According to LAK, Ca₂RuIrGaSi (Pmm2, No. 25) has a density of states within about 0.2 eV of the Fermi level of 0.259 states/eV per atom.

At the r²SCAN level, SrCu₅ (F4̄3m, No. 216) shows a formation energy of 0.09 eV per atom.

At the r2SCAN+rVV10 level, ordered Sn₀.₅Ge₀.₅Se₀.₂₅Te₀.₇₅ (R3m, No. 160) shows a formation energy of -0.19 eV per atom.

At the PBEsol level, K3La2YTe6 (C2/m) shows a mean distance from La to its 6 nearest neighbours of 3.197 Å and a mean distance from Y to its 6 nearest neighbours of 3.089 Å.